First-principles data

LDA gives substitutional antimony on the selenium site (SbSe) (site 2 of 5) in Se5S [P1] (6.67% Sb doping) a calculated gap between the highest occupied and lowest unoccupied levels of 0.000 eV.
PBEsol predicts that substitutional zinc on the gallium site (ZnGa) in ordered In0.5Ga0.25Al0.25Sb [Pmm2] (1/4 substitution) has a calculated gap between the highest occupied and lowest unoccupied levels of 0.000 eV.
RPBE predicts that P substituting for S (next to 2 Mg and 2 Zn) in MgZn3S4 [Pmm2] (under +3% of biaxial strain in the (001) plane, 12.5% P) has a calculated gap between the highest occupied and lowest unoccupied levels of 0.000 eV.
PBE gives a neutral oxygen interstitial defect (O_i) in Ge2Si [P3m1] (36-atom simulation cell) a calculated gap between the highest occupied and lowest unoccupied levels of 0.000 eV.
PBE+D3(BJ) predicts that substitutional zinc on the gallium site (ZnGa) in ordered In0.5Ga0.5As0.5Sb0.5 [Pmm2] (12.5% Zn-doped, -2.4% (100) epitaxial strain ({100} in tetragonal indexing)) has a calculated gap between the highest occupied and lowest unoccupied levels of 0.000 eV.
PBE predicts that a neutral Al-on-As antisite in zinc-blende AlAs [F-43m] (54-atom cell) has a calculated gap between the highest occupied and lowest unoccupied levels of 0.000 eV.
PBE predicts that substitutional phosphorus on the silicon site (PSi) in ordered Ge0.875Si0.125 [P3m1] (1/4 substitution) has a calculated gap between the highest occupied and lowest unoccupied levels of 0.000 eV.
r2SCAN predicts that substitutional silver on the cadmium site (AgCd) (next to 1 Se and 3 Te) in Cd2HgSeTe2 [P3m1] (1/8 substitution) has a calculated gap between the highest occupied and lowest unoccupied levels of 0.000 eV.
rVV10 gives 4H-SnSe2 [P63mc] (under -3% of biaxial strain in the (0001) plane) a calculated gap between the highest occupied and lowest unoccupied levels of 0.082 eV.
PBEsol predicts that a neutral Si vacancy (site 1 of 2) in R8 Si [R-3] (32-atom cell) has a calculated gap between the highest occupied and lowest unoccupied levels of 0.000 eV.
PBE predicts that the neutral nitrogen vacancy (VN) (site 3 of 4) in ordered Ge1.5Si1.5N4 [Imm2] (28-atom simulation cell) has a calculated gap between the highest occupied and lowest unoccupied levels of 0.000 eV.
r2SCAN gives Sb substituting for P in Al4NPAs2 [Cm] (1 in 4) a calculated gap between the highest occupied and lowest unoccupied levels of 0.022 eV.
vdW-DF-cx gives the neutral silicon vacancy (VSi) (site 1 of 6) in ordered Ge0.4Si0.6 [Cm] (30-atom simulation cell) a calculated gap between the highest occupied and lowest unoccupied levels of 0.000 eV.
PBE predicts that substitutional manganese on the copper site (MnCu) (site 1 of 2) in ordered CuIn0.5Ga0.5S2 [I-4] (1/8 substitution) (remark: doubtful: the moment doesn't fit the electron count, so bands are partly filled on this k-mesh) has a calculated gap between the highest occupied and lowest unoccupied levels of 0.000 eV.
PBEsol+D3 gives Al substituting for Ga in In3GaTeSe3 [P3m1] (1 in 4) a calculated gap between the highest occupied and lowest unoccupied levels of 0.086 eV.
AM05 predicts that a neutral tin antisite on the tellurium site (SnTe) in rocksalt tin telluride (32-atom simulation cell) has a calculated gap between the highest occupied and lowest unoccupied levels of 0.000 eV.